Task: estimate the r²SCAN result for Au2Ca5Ge2 in Cmce, #64.
Answer: electric field gradient Vzz at Ge 9.43 ×10²¹ V/m², EFG asymmetry parameter η at the Ge site 0.69, Ge quadrupolar coupling magnitude 44.7 MHz and Ge NQR frequency ν_NQR (highest line) 7.15 MHz

Task: estimate the r²SCAN+U result for Cl4Cs2NpO2 in C2/m, #12.
Answer: formation energy from the elements -2.37 eV atom⁻¹
Experimentally, it has a formation enthalpy of -2.3678 eV/atom (298.15 K).

Task: estimate the r²SCAN result for CoLa8Ru2 in C2/m, #12.
Answer: Re(ε) at 633 nm -5.6 and imaginary part of the dielectric function at 633 nm 21

Task: estimate the r²SCAN+rVV10 result for MnNbS4 in P2/m.
Answer: mean Bader basin volume V_Bader of Mn 9.4 Å^3, mean Bader basin volume V_Bader of Nb 11.8 Å^3 and mean Bader basin volume V_Bader of S 24.5 Å^3